{"compound": "F-43m InAs(100) on Fd-3m Ge(100)", "method": "r2SCAN+rVV10", "interface separation energy [J/m²]": 1.56, "d_min (film–substrate) [Å]": 2.44, "interfacial dipole shift [eV]": 0.462}
{"compound": "tetragonal Ti5Si4(001) on cubic RbAu(110)", "method": "r2SCAN+rVV10", "remark": "this method failed a lab check: work of separation", "interface separation energy [J/m²]": 1.33}
{"compound": "fcc Rh(110) on hexagonal Ti5Si3(10-11)", "method": "r2SCAN+rVV10", "interface separation energy [J/m²]": 5.74, "d_min (film–substrate) [Å]": 2.30, "contact potential difference [eV]": 0.919}
{"compound": "hexagonal AlN(11-20) on tetragonal Ba4Sb2O(101)", "method": "r2SCAN+rVV10", "interface separation energy [J/m²]": 0.945, "d_min (film–substrate) [Å]": 1.76, "interfacial dipole shift [eV]": 1.95}
{"compound": "F-43m ZnS(110) on P4/nmm ThOS(001)", "method": "r2SCAN+rVV10", "interface separation energy [J/m²]": 0.237, "d_min (film–substrate) [Å]": 2.64, "interfacial dipole shift [eV]": 0.419}
{"compound": "hexagonal Be(0001) on fcc Cu(111)", "method": "r2SCAN+rVV10", "interface separation energy [J/m²]": 3.52, "d_min (film–substrate) [Å]": 2.12, "contact potential difference [eV]": 0.523}
{"compound": "cubic FeCo(110) on hexagonal AgCoO2(10-10)", "method": "r2SCAN+rVV10", "remark": "this method failed a lab check: work of separation", "interface separation energy [J/m²]": 2.41}
{"compound": "wurtzite-derived Zn2PN3(100) on columbite MgNb2O6(100)", "method": "r2SCAN+rVV10", "interface separation energy [J/m²]": 1.53, "d_min (film–substrate) [Å]": 2.00, "interfacial dipole shift [eV]": 1.91}